First-principles data

Within DFT-r2SCAN, an O vacancy holding two H in amorphous InGaZnO4 of low density (4.75 g/cm³) (mean over sites) (remark: a learned potential made the glass; not checked against measurements) is found to have a lowest saddle-point energy relative to the initial site for one H hop between metals, q = 0 of 0.78 eV. H2 as a molecular interstitial in an amorphous In2O3 matrix (average over sites adjacent to voids) was studied in DFT-HSE06 (remark: a learned potential made the glass; not checked against measurements), where its lowest barrier for an elementary H2 migration step at charge 0 equals 0.69 eV. O_i in amorphous Ga2O3 (site-averaged value) was studied in DD-PBE0 (remark: a learned potential made the glass; not checked against measurements; it may sooner change its charge at most sites; a lower hop is often missed), where its lowest single-hop barrier (charge 0, the O-O bond passes to another pair of O) equals 1.61 eV. Within HSE06 (relaxed in HSE06), interstitial F in amorphous In-Zn oxide (In:Zn = 1:2) (mean over sites) (remark: a learned potential made the glass; not checked against measurements; a lower hop is often missed; one hop doesn't show how mobile it is) is found to have a lowest single-hop migration barrier of F, charge -1 of 0.97 eV. interstitial H in amorphous In-W oxide (In:W = 14:1) (mean over 3 sites with 3 In around the site) was studied in DFT-HSE06 (remark: a learned potential made the glass; not checked against measurements; in r2SCAN it would probably ionise first at most sites), where its lowest saddle-point energy relative to the initial site for one H hop between metals, q = -1 equals 0.72 eV. O-site Cl in amorphous In-Zn mixed oxide ([In]:[Zn] = 2:1) (site-averaged value) was studied in HISS (remark: a learned potential made the glass; not checked against measurements; only 4 of 8 sites gave a value; a lower hop is often missed; one hop doesn't show how mobile it is; the sites that gave a value needn't be typical), where its lowest single-hop migration barrier of Cl, charge +1 equals 1.70 eV. an O vacancy holding one H in amorphous Sn-Zn oxide (Sn:Zn = 2:1) (mean over sites) was studied in HSE06 (relaxed in HSE06) (remark: a learned potential made the glass; not checked against measurements), where its lowest saddle-point energy relative to the initial site for one H hop between metals, q = +1 equals 1.91 eV. the Cl_O defect in a-In-Ga-Zn-O with a cation ratio of In:Ga:Zn = 2:2:1 (site-averaged value) was studied in HISS (remark: a learned potential made the glass; not checked against measurements; a lower hop is often missed; one hop doesn't show how mobile it is; the sites that gave a value needn't be typical), where its lowest single-hop migration barrier of Cl, charge +1 equals 1.26 eV. O-site F in amorphous Ga-Zn mixed oxide ([Ga]:[Zn] = 5:1) (mean over 3 sites with 3 Ga around the defect's anion) was studied in DFT-HSE06 (remark: a learned potential made the glass; not checked against measurements; a lower hop is often missed; one hop doesn't show how mobile it is), where its lowest single-hop migration barrier of F, charge +1 equals 1.33 eV. Within DFT-HSE06, an O vacancy occupied by a single H atom in amorphous In-Ga-Sn-O (In:Ga:Sn = 1:1:1) (site-averaged value) (remark: a learned potential made the glass; not checked against measurements; in r2SCAN it would probably ionise first at some sites) is found to have a lowest single-hop barrier from metal-bound H to hydroxyl, charge state +1 of 1.25 eV. O vacancy in amorphous In–Sn–Zn–O with a cation ratio In:Sn:Zn of 1:1:1 (site-averaged value) was studied in DD-PBE0 (remark: a learned potential made the glass; not checked against measurements; only 9 of 24 sites gave a value; in r2SCAN it would probably ionise first at most sites; a larger cell would probably lower r2SCAN's barrier at most sites), where its E_m,min for one vacancy hop, q = 0 equals 1.60 eV.